DFT results

amorphous InGaZnO_x (In/Ga/Zn molar ratio 1/4/1), metal with a share of the trapped electrons at an O vacancy (charge 0) by HSE06 ΔSCF on r2SCAN geometries (remark: not checked against measurements; a learned potential made the glass; some sites include a lasting rearrangement of the glass) → avg. ΔBE(Zn 2p) (4 Zn sites, vs. mean Zn BE of the defect-free film) 0.14 eV, Zn 2p CLS (min. of 4 Zn sites, site BE minus average Zn BE in the defect-free film) -0.43 eV, highest zinc 2p binding-energy shift among the 4 sites occupied by zinc, with that element's mean in the defect-free film taken as zero 0.49 eV, site-to-site variation (1σ) in the Zn 2p core-level shift across the 4 sites where the atom in question is Zn 0.44 eV
OH/H-terminated Si(100)-(2×1) (one of each per dimer, all OH on the same side of the dimer row), band of the Si-O stretch of O bonded to Mo and Si (mixed with the Mo-O stretch of O bonded to Mo and Si; one mode per cell) at the reacting site after the step O-H* + MoO2Cl2 → O-MoO2Cl* + HCl, 1.2 nm² cell by rev-vdW-DF2 (remark: the product may have lower forms) → average length of the stretching bonds 1.705 Å
ZnO:Be (rock salt, 4 Be_Zn in 16 f.u.), one quasi-random cell, stress-free, space group P1, pseudocubic axes a ≤ b ≤ c, single domain at 0 K and fixed strain by LDA (remark: the same calculation in r2SCAN+rVV10 missed its lab check; the rock-salt cell is probably only metastable; the rock-salt cell is far from its ideal form; functionals give different forms of the rock-salt cell) → average static dielectric constant 16.4, total (electronic + ionic) dielectric constant along a 15.5, total (electronic + ionic) dielectric constant along b 14.4, static k value in the c direction 19.5
ZrSiO<sub>4</sub> (zirconium(IV) silicate) (space group No. 141), Ni<sub>i</sub> by r2SCAN with HSE06 band edges (remark: a lower state may be missing; the carriers may be the host's own; a charge may not be stable) → lowest charge state that is stable -2 e
NbAl<sub>3</sub> (niobium trialuminide) (space group No. 139), vacancy-mediated Ag diffusion, on Al's site, paired with a vacancy of Al by r²SCAN (remark: this method missed its lab check) → diffusion activation energy at constant vacancy concentration 1.67 eV
N substituting for O near the SiO<sub>2</sub>/Al<sub>0.25</sub>Ga<sub>0.75</sub>N interfaces on both polar faces, 2.1 Å into the amorphous SiO2 from interface 2, the N face, (000-1), of Al0.25Ga0.75N against SiO2, at a site bonded to 1 Ga + 1 Si by HSE (remark: one site in one model; this method missed its lab check) → (+1/0) charge transition level above the a-SiO<sub>2</sub> VBM 2.50 eV, separation between the amorphous SiO<sub>2</sub> conduction-band edge and the +1/0 trap level, E<sub>C</sub> − E<sub>t</sub> 4.97 eV, (0/-1) charge transition level above the VBM of Al<sub>0.25</sub>Ga<sub>0.75</sub>N 2.20 eV, E<sub>CBM</sub>(Al<sub>0.25</sub>Ga<sub>0.75</sub>N) − ε(0/-1) 1.52 eV, (0/-1) charge transition level above the a-SiO<sub>2</sub> VBM 3.05 eV, separation between the amorphous SiO<sub>2</sub> conduction-band edge and the 0/-1 trap level, E<sub>C</sub> − E<sub>t</sub> 4.42 eV
a-GeSe<sub>2</sub>, reaction Ge-Se + H2O → Ge-OH + H-Se of one molecule with one Ge-Se bond, at one 2.39 Å bond picked as typical, with the attacked Ge bonded to 4 Se, and the leaving Se to 2 Ge at an angle of 78° to the bond by transition-state theory on r2SCAN+rVV10 (remark: not checked against measurements; a learned potential made the glass; may be several orders of magnitude too high; the highest of 2 saddles; no tunnelling or back reaction) → log₁₀ k (k in s⁻¹, from the reactant complex, 25 °C) -14.2, log10 of the reaction rate per bond in s⁻¹ at 25 °C, in equilibrium with the gas at 1 bar -14.4
*POF<sub>3</sub> → *PF<sub>3</sub> + *O over Pt(111) by r2SCAN+rVV10//rev-vdW-DF2 (remark: not checked against measurements) → Δ<sub>r</sub>E for separately adsorbed species -0.20 eV